First-principles data

[DFT (r2SCAN)] hexagonal Sc2GeTe (P63/mmc): ε_1 at 633 nm = 5.3, Im(ε) at 633 nm = 15
[DFT (r2SCAN)] YCo2Al5 (Immm): ε_1 at 633 nm = 2.2, Im(ε) at 633 nm = 19
[DFT (r2SCAN)] hexagonal ScRh6Ge4 (P-6m2): ε_1 at 633 nm = 1.0, Im(ε) at 633 nm = 22
[DFT (r2SCAN)] Ti2MnIr (Fm-3m): ε_1 at 633 nm = 24, Im(ε) at 633 nm = 42
[DFT (r2SCAN)] NiCu4Au (C2/m): ε_1 at 633 nm = -12, Im(ε) at 633 nm = 17
[r2SCAN+U] SrMn4F12 (Im-3m): ε_1 at 633 nm = -0.29, Im(ε) at 633 nm = 0.23
[DFT (r2SCAN)] orthorhombic BaSrAuGeSi2 (Fmmm): ε_1 at 633 nm = 10, Im(ε) at 633 nm = 18
[DFT (r2SCAN)] orthorhombic CaMg3 (Cmcm): ε_1 at 633 nm = -17, Im(ε) at 633 nm = 7.9
[DFT (r2SCAN)] orthorhombic Mg2ZrIr2 (Cmmm): ε_1 at 633 nm = -0.52, Im(ε) at 633 nm = 27
[DFT (r2SCAN)] cubic CaAu7 (Fm-3m): ε_1 at 633 nm = -14, Im(ε) at 633 nm = 11
[DFT (r2SCAN)] orthorhombic TiNb2Rh3 (Cmmm): ε_1 at 633 nm = 1.3, Im(ε) at 633 nm = 29
[r2SCAN+rVV10] monoclinic Tl2Po5 (C2/m): ε_1 at 633 nm = -0.59, Im(ε) at 633 nm = 23